DFT results

At the r2SCAN level, SnO, doped with 10^17 cm⁻³ Tl, grown at 300 °C with anion share 1 (remark: an upper limit) shows a log₁₀ of the charge carried by compensating defects in e per cm³ of 12.